First-principles data

Compound	Symmetry	System	Theory	Remark	Calculated E_g [eV]	measured
tetragonal Ag2ZnGeS4	#82	-	HSE06@PBE	-	2.08	Ag2ZnGeS4 (phase not stated): band gap 2.5 eV (powder)
orthorhombic barium sulphate	#63	-	LDA	-	5.66	-
trigonal TaMo2CrN4 (tantalum molybdenum chromium nitride)	#156	at 6 GPa	PBEsol	doubtful	0.00	-
rhombohedral SnSiGeC	#160	-	WC	-	0.00	-
W2MoSi6	C222	+2.4% biaxial strain in the (100) plane, other dimensions held	r²SCAN	doubtful: so small a gap may close between the k-points	0.04	-
Pb3Ge3WO12	R3	-2% biaxial strain in the (0001) plane	PBE0@PBE	-	5.52	-
monoclinic Bi3SbSe3Te3	#8	+2% biaxial strain in the (001) plane	HSE06@PBE	-	0.93	-
LaLuO2S	P3m1	+1.5% biaxial strain in the (0001) plane	PBE0@PBE	-	4.70	-